When a free-standing (001) slab of polar orthorhombic (Pca21) HfO2 with 8 cation layers (1 O²⁻ relocated to the positive face from the negative face for every 52 Å², 1 by 2 surface cell, polar direction parallel to c) is calculated with r2SCAN+rVV10 (remark: not checked against measurements; the k-mesh can miss a band edge), the electron affinity from the bulk CBM at the positive polar surface is 2.66 eV and the bulk-referenced electron affinity (negative polarization face) is 2.66 eV.